Si(OEt)4 adsorbed on bare Mo(110) (intact molecule, surface coverage 0.89 nm^-2) was studied in r²SCAN+rVV10 (remark: partly dissociated, with a bond stretched by over 18%), where its total Bader charge summed over the adsorbate atoms, net of nuclear charge equals -1.00 e and its adsorbate-induced work-function shift, Δφ equals -1.44 eV.